Crystal & Symmetry & System & Method & Computed smallest valence-to-conduction band gap at the same k-point [eV] \\
\hline
ordered Hg0.5Zn0.5Te & R3m & (11-20) slab, 4.5 Å film & GGA-PBE & 1.667 \\
MgZn2Se3 & P3m1 & (11-20) surface, 4.1 Å film & HSE & 3.511 \\
HgTe & - & (110)-oriented film, about 14 Å thick & HSE06@PBE & 0.733 \\
ZnPTe3 & C2/m & sheet, 1 layer & HSE & 1.214 \\